DFT results

fcc elemental lead (mu star: 0.09) was studied in DFT (PBEsol), where its superconducting temperature by Allen and Dynes's formula with spin-orbit coupling equals 8.0 K and its logarithmic mean energy of the phonons that couple, with spin-orbit coupling equals 4.8 meV.